{"formula": "gaseous Mn(CO)3⁻", "case": "triplet, anion of: tricarbonylmanganese", "xc": "B2GP-PLYP-D3(BJ)//ωB97X-D3(BJ)", "remark": "the singlet is spin-contaminated, so the true gap may differ much; a ground state's spin is unsure", "singlet–triplet electronic energy gap (E_S − E_T) [eV]": -0.24}
{"formula": "self-trapped holes (a peroxide at charge +2) in amorphous In-Ga-Zn oxide (In:Ga:Zn = 3:1:1)", "case": "on atoms within a few Å of an O site at the top of the valence band, originally bonded to Zn at 1.88 Å, Zn at 1.97 Å, In at 2.09 Å", "xc": "HSE06 hybrid DFT", "remark": "a learned potential made the glass; not checked against measurements, and a related check on crystals missed; one site in one model", "charge-state transition level (0/2+) under the CBM [eV]": 1.59, "charge-state transition level (0/2+) referenced to the VBM [eV]": 0.70}
{"formula": "the gas-phase reaction [InMe2(NH2)]2 → 2 InMe2(NH2)", "xc": "a collision-limit estimate on r2SCAN-D4//PBE0-D3(BJ)", "remark": "not checked against measurements", "log₁₀ of the upper-bound high-pressure-limit rate coefficient in s⁻¹ at 200 °C": -1.8, "log₁₀ of the upper-bound high-pressure-limit rate coefficient in s⁻¹ at 300 °C": 2.2, "log₁₀ of the upper-bound high-pressure-limit rate coefficient in s⁻¹ at 400 °C": 4.9}
{"formula": "vapor-phase ligand metathesis of NiCl₂ with Si₂H₆ giving NiHCl and SiH₃SiH₂Cl", "xc": "r2SCAN-D4//ωB97X-D3(BJ)", "remark": "not checked against measurements", "ΔH_rxn at 298 K [kJ mol⁻¹]": 73.3}
{"formula": "an isolated pair of neutral Cs atoms", "case": "lowest electronic state found", "xc": "scalar-relativistic r2SCAN", "highest occupied molecular orbital (HOMO) energy at r = 0.8 Å [eV]": -4.28, "highest occupied molecular orbital (HOMO) energy at r = 0.9 Å [eV]": -3.55, "highest occupied molecular orbital (HOMO) energy at r = 1 Å [eV]": -2.94, "highest occupied molecular orbital (HOMO) energy at r = 1.1 Å [eV]": -2.01, "highest occupied molecular orbital (HOMO) energy at r = 1.2 Å [eV]": -1.94, "highest occupied molecular orbital (HOMO) energy at r = 1.3 Å [eV]": -1.81}
{"formula": "the reaction CH2C* → CH2* + C* on Rh(211)", "xc": "harmonic transition-state theory on r2SCAN+rVV10//rev-vdW-DF2", "remark": "the same calculation in rev-vdW-DF2 missed its lab check on barriers; the slab's lower magnetic state isn't used", "log10 k_fwd (s⁻¹) at 200 °C": -0.3, "log10 k_fwd (s⁻¹) at 300 °C": 2.1, "log10 k_fwd (s⁻¹) at 400 °C": 3.7, "common logarithm of the rate constant of the back reaction in s⁻¹ per site, at 300 °C and unit coverages": 1.0}
{"formula": "Mo_n cluster (n = 4) adsorbed on a 1T-phase PtSe₂ monolayer", "case": "most favorable adsorption geometry found, cluster unreacted with the surface", "xc": "HSE06+D3(BJ)//r2SCAN+rVV10", "remark": "the same calculation in r2SCAN+rVV10 missed its lab check; rests on an intact structure that is metastable against reacting with the surface; the program warned about an electronic state; the heaped form may be barely stable, or a saddle", "energy gain per atom on clustering of isolated adatoms (positive if clustering is favourable) [eV]": 1.35, "E_b/n relative to isolated gas-phase atoms (positive = bound) [eV]": 3.06, "reaction energy for dissociation into adsorbed fragments of 2 and 2 atoms [eV]": 2.49}
{"formula": "one NH3 molecule on free-standing monolayer h-BN with a four-atom hole (one N and its three neighbours) whose 6 rim atoms are replaced by O", "xc": "rev-vdW-DF2 on r2SCAN+rVV10 geometries", "remark": "r2SCAN+rVV10 missed its lab check on the few such cases measured", "energy of physisorption (negative if energetically favourable) [eV]": -0.270}
{"formula": "orthorhombic HfO2(100) on amorphous Al2O3", "case": "mean line of the regular O atoms inside the orthorhombic HfO2 in a stack", "xc": "r2SCAN ΔSCF on HSE06 geometries", "remark": "one small model of the interface", "core-level O 1s binding energy (from the valence band maximum of orthorhombic HfO2, calibrated to one measured line) [eV]": 528.09}
{"formula": "Lu-doped polar orthorhombic ZrO₂ (Pca2₁) with Lu on 18.8% of cation sites and charge-compensating vacancies on 4.69% of O sites", "case": "zero stress, one Zr₂₆Lu₆O₆₁ special quasirandom structure (SQS)", "xc": "DFT-LDA", "remark": "not checked against measurements; the polar phase is strongly distorted", "a-axis length [Å]": 5.163, "b lattice parameter [Å]": 5.072, "c-axis lattice constant [Å]": 5.079}
{"formula": "dissociation of Ti(CH₃CH(CH₂)CH₃)I3* into TiI₃* and CH₃CH(CH₂)CH₃* on Al-terminated γ-TiAl(110)", "xc": "harmonic transition-state theory on RPBE//rev-vdW-DF2", "log10 k_fwd (s⁻¹) at 200 °C": 9.9, "log10 k_fwd (s⁻¹) at 300 °C": 10.4, "log10 k_fwd (s⁻¹) at 400 °C": 10.8, "common logarithm of the rate constant of the back reaction in s⁻¹ per site, at 300 °C and unit coverages": 6.1}
{"formula": "wurtzite AlN with La on 16.7% of the cation sites", "case": "(0001) film at -3% biaxial strain, one quasi-random Al40La8N48 cell", "xc": "r2SCAN+rVV10", "cell volume per cation [Å³]": 22.73, "ratio of lattice constants c/a": 1.683, "u_avg (wurtzite internal parameter)": 0.3737, "mean in-plane stress (tensile positive) [GPa]": -11.5}
{"formula": "dissociation of adsorbed CH₃NCH₂ into adsorbed CH₃NCH and H on Si/Ti-terminated C54 TiSi₂(131) (a < b < c setting)", "xc": "harmonic transition-state theory on r2SCAN+rVV10//rev-vdW-DF2", "remark": "the same calculation in rev-vdW-DF2 missed its lab check on barriers", "log10 k_fwd (s⁻¹) at 200 °C": 7.8, "log10 k_fwd (s⁻¹) at 300 °C": 8.9, "log10 k_fwd (s⁻¹) at 400 °C": 9.6, "common logarithm of the rate constant of the back reaction in s⁻¹ per site, at 300 °C and unit coverages": 8.9, "log10 of the reaction probability per incident gas molecule at 300 °C": 0.0}
{"formula": "Ru(C₂H₄)(CO)₄ → Ru(C₂H₄)(CO)₃ + CO (gas phase)", "xc": "ωB97M-V//ωB97X-D3(BJ)", "remark": "not checked against measurements", "BDE at 0 K [eV]": 1.42}
{"formula": "polar orthorhombic (Pca21) HfO2 with Sn on 3.12% of the cation sites and uncompensated vacancies on 1.56% of the O sites", "case": "stress-free, one quasi-random Hf31SnO63 cell, uniform polarization reversal with oxygen crossing the cation planes, through Pbcm", "xc": "DFT-LDA", "remark": "the same calculation in r2SCAN+rVV10 missed its lab check; real films switch at far lower fields", "intrinsic coercive field for forward switching, from the steepest slope of the energy path [MV/cm]": 16.6, "intrinsic coercive field from max. dE/dP along the path, backward switching [MV/cm]": 16.5}
{"formula": "OH-covered a-InGaZnO₄ with 6.9 OH nm⁻²", "case": "reaction O-AlCl2* + H2O → O-AlCl(OH)* + HCl (co-reactant's ligand exchange; following O-H* + AlCl3 → O-AlCl2* + HCl; the grafted Al is bonded to one O and one OH of the surface), 1.16 nm² supercell", "xc": "r2SCAN+rVV10", "remark": "one patch of a glass that a learned potential made", "q_Bader of the reacting Al atom at the TS [e]": 2.55, "q_Bader of the reacting Cl atom at the TS [e]": -0.73, "q_Bader of the reacting O atom at the TS [e]": -1.32, "q_Bader of the reacting H atom at the TS [e]": 0.60}
{"formula": "gas-phase dissociative electron attachment e⁻ + GeMe2(iPr) → GeMe(iPr)⁻ + CH3", "xc": "r2SCAN-D4//ωB97X-D3(BJ)", "remark": "not checked against measurements", "reaction threshold energy from thermochemistry at 0 K [eV]": 1.27}
{"formula": "α-quartz SiO2", "sg": "P3221", "case": "C on Si's site, charge +1, spin 1/2, about C1 symmetry, nucleus: O with 2 Si at 1.60 to 1.62 Å, 2.58 Å from the atom with the most spin", "xc": "HSE06 hybrid DFT", "oxygen-17 hyperfine interaction tensor eigenvalue closest to zero [MHz]": 6.94, "oxygen-17 hyperfine interaction tensor eigenvalue with the middle absolute value [MHz]": 6.97, "¹⁷O principal hyperfine coupling constant (largest in magnitude) [MHz]": -21.0, "core correction A_1c to the ¹⁷O Fermi-contact hyperfine coupling [MHz]": 7.51}
{"formula": "gaseous VCl3(NCO)⁻", "case": "triplet, anion of: trichloro(isocyanato)vanadium", "xc": "ωB97X-D3(BJ)", "V–Cl interatomic distance (central atom to ligand) [Å]": 2.235, "R_V–N [Å]": 1.928, "Cl–V–Cl angle [deg]": 110, "Cl–V–N interatomic angle [deg]": 109}
{"formula": "the C11b MoSi2(110) / one sheet of h-BN / C11b MoSi2(110) junction", "case": "listed from the bottom up, matched at 1:3:1 surface cells, strained by up to 2.2%, close-packed rows parallel, taking the sheet's zigzag rows", "xc": "rev-vdW-DF2", "remark": "the same calculation in r2SCAN missed its lab check; an idealized interface", "work of adhesion (between the h-BN and the upper MoSi2) [J/m²]": 0.79}
{"formula": "gas-phase ion-pair formation e⁻ + WCl5(OMe2) → WCl4(OMe2)⁺ + Cl⁻ + e⁻", "xc": "B2GP-PLYP-D3(BJ)//ωB97X-D3(BJ)", "remark": "not checked against measurements", "reaction threshold energy from thermochemistry at 0 K [eV]": 6.66}
{"formula": "Si(110) with H termination away from the reaction site", "case": "reaction B2H6(g) → BH3* + BH3(g) (dissociative adsorption) at two bonded surface atoms (bare Ge and bare Ge), 1.25 nm² supercell", "xc": "r2SCAN+rVV10", "remark": "the saddle covers only part of the step", "transition-state interatomic distance of the B–Ge bond made in the reaction [Å]": 2.25, "TS bond length of the B–B bond that is cleaved [Å]": 1.92, "TS bond length of the shorter of the two B–H bonds that are cleaved [Å]": 1.27, "R(B-H) in the transition-state geometry, longer of the two bonds broken [Å]": 1.82, "lower limit of the transition-state imaginary frequency [cm^-1]": 485}
{"formula": "amorphous In-Zn oxide (In:Zn = 1:3)", "case": "O atom (neighbours Zn at 1.94 Å (which has 3 O), Zn at 1.94 Å (4 O), Zn at 2.01 Å (5 O), Zn at 2.18 Å (5 O); 2.71 Å from the defect) at an O vacancy holding two H (charge +1; as two H on metals; the missing O was bonded to 1 In and 3 Zn; nearest metals Zn at 1.9 Å, Zn at 2.1 Å, Zn at 2.2 Å, In at 2.4 Å and Zn at 3.0 Å)", "xc": "LAK on r2SCAN geometries", "remark": "a learned potential made the glass; the structure isn't a minimum in HSE06; this form is never the stable one in HSE06", "isotropic ¹⁷O hyperfine constant a_iso [MHz]": -10.8, "¹⁷O HFC tensor principal value of least magnitude [MHz]": 0.4, "oxygen-17 principal hyperfine parameter A of intermediate magnitude [MHz]": 0.7, "principal ¹⁷O hyperfine coupling constant of largest magnitude [MHz]": -33.7}
{"formula": "P42/nmc tetragonal ZrO₂ containing 12.5% cerium on the metal sites", "case": "on a (111) polar-phase template at +2% epitaxial strain, in its own energetically favored orientation, one Zr₂₈Ce₄O₆₄ quasirandom configuration", "xc": "DFT-LDA", "remark": "not checked against measurements", "mean high-frequency relative permittivity": 5.86}